DFT results

potassium tin chloride (KSn2Cl5) (Fmmm) was studied in PBE, where its calculated largest Eg near the Fermi energy equals 3.003 eV and its calculated E_LUMO − E_HOMO equals 3.003 eV.
A neutral As vacancy (next to 3 Al and 1 In) in In4Al3P5As2 (Cm) (42-atom cell) was studied in PBEsol, where its calculated largest Eg near the Fermi energy equals 0.309 eV and its calculated E_LUMO − E_HOMO equals 0.000 eV.
Within PBEsol, yttrium scandium indium nitride (YSc2In2N5) (I4mm) is found to have a calculated largest Eg near the Fermi energy of 0.533 eV and a calculated E_LUMO − E_HOMO of 0.533 eV.
Within PBE, ordered Ge0.7Si0.3 (Imm2) is found to have a calculated largest Eg near the Fermi energy of 0.492 eV and a calculated E_LUMO − E_HOMO of 0.492 eV.